Computed values

adsorbate-free Ir(111), N atom (bonded to 2 C and Si; one of 2 alike) of intact adsorbed SiH2(NEt2)2, surface coverage 0.63 nm⁻² by r2SCAN on r2SCAN+rVV10 geometries (remark: at best metastable, as a reacted form is lower) → ground-state Bader charge of N -1.56 e, Bader charge on core-ionised N, counting the hole's positive charge -1.36 e, Bader electrons gained by the adsorbate upon core-hole creation (overestimates the charge transfer) 0.46, initial-state ΔBE(N 1s) range across like atoms (max − min) 0.25 eV
bare Al(111), N atom (in NH; bonded to H, and to 3 Al of the surface) of the adsorbed product of the step NH2* → NH* + H* (earlier: NH2 is adsorbed alone), coverage 0.91 per nm² by r2SCAN on r2SCAN+rVV10 geometries (remark: the product may have lower forms) → ground-state Bader charge of N -2.11 e, Bader charge on core-ionised N, counting the hole's positive charge -1.69 e, Bader electrons gained by the adsorbate upon core-hole creation (overestimates the charge transfer) 0.37
amorphous Ta2O5 with a surface OH density of 4.7 nm⁻², N atom (in C6H18N3Zr; bonded to 2 C and Zr; accepting an H bond from O; one of 3 alike) of the adsorbed product of the step O-H* + Zr(NMe2)4 → O-Zr(NMe2)3* + HNMe2, surface coverage 0.79 nm⁻² by r2SCAN on r2SCAN+rVV10 geometries (remark: one small patch, and a learned potential made the glass; the surface is metastable, as it has a lower form; the product may have lower forms) → ground-state Bader charge of N -1.31 e, Bader charge on core-ionised N, counting the hole's positive charge -1.21 e, Bader electrons gained by the adsorbate upon core-hole creation (overestimates the charge transfer) 0.15, initial-state ΔBE(N 1s) range across like atoms (max − min) 0.37 eV
hydroxylated hexagonal La2O3(0001), with 10.0 OH per nm², N atom (in C8H20N2OTa; bonded to 2 C and Ta) of the adsorbed product of the step O-Ta(NtBu)(NEt2)2* + H2O → O-Ta(NtBu)(NEt2)(OH)* + HNEt2 (earlier: Ta(NtBu)(NEt2)3 binds at O-H and loses NEt2 as HNEt2), coverage 0.83 per nm² by r2SCAN on r2SCAN+rVV10 geometries (remark: one of several forms of this termination; the surface is metastable, as it has a lower form; the product may have lower forms; a little less sure, as it converged slowly) → Bader charge on core-ionised N, counting the hole's positive charge -1.19 e, Bader electrons gained by the adsorbate upon core-hole creation (overestimates the charge transfer) 0.18
h-boron nitride (space group P63/mmc), beryllium substitutional on boron adjacent to a silicon substitutional on boron, 0 charge state, lattice parameters fixed at experimental values by DFT-r2SCAN → N Bader charge (one atom, 0.9 Å from the defect center) -2.28 e, mean Bader charge on 2 N atoms at 2.0 Å from the defect centre -2.25 e, mean Bader charge on 2 B atoms at 2.3 Å from the defect centre 2.23 e, N Bader charge (one atom, 2.7 Å from the defect center) -2.29 e, B Bader charge (one atom, 2.8 Å from the defect center) 2.22 e, mean Bader charge on 2 N atoms at 2.8 Å from the defect centre -2.25 e
bare (0001) face of beta-Si3N4, surface N atom (bonded to 2 Si, and to Si of the adsorbate; 0.2 Å below the adsorbate-free surface's top heavy atom) beside intact adsorbed Si(OEt)4, surface coverage 0.67 nm⁻² by r2SCAN on r2SCAN+rVV10 geometries (remark: the surface is metastable, as it has a lower form; partly dissociated, with a bond stretched by over 18%) → ground-state Bader charge of N -2.28 e, Bader charge on core-ionised N, counting the hole's positive charge -1.70 e
an extra N atom in amorphous Ta50Si20N30, in one cell, at the most stable site, with nearby atoms Ta 2.08, Ta 2.09, Ta 2.12, Ta 2.14, Ta 2.15 Å away by DFT-r2SCAN (remark: a learned potential made the glass) → Bader charge on N -1.67 e, approximate V̄_N per atom 5.1 Å^3, largest displacement of any host atom (here Ta) 0.28 angstrom
AlN(10-10) with one NH2 adsorbed at each top-layer Al site and one H at each top-layer N site, surface N atom (bonded to 2 H and Al, and to Al of the adsorbate; donating 2 H bonds to N; level with the adsorbate-free surface's top heavy atom) beside the adsorbed product of the step N-AlMe2* + N2H4 → N-AlMe(NHNH2)* + CH4 (earlier: AlMe3 monomer binds at N-H and loses Me as CH4), surface coverage 1.08 nm⁻² by r2SCAN on r2SCAN+rVV10 geometries (remark: the product may have lower forms) → ground-state Bader charge of N -1.73 e, Bader charge on core-ionised N, counting the hole's positive charge -1.52 e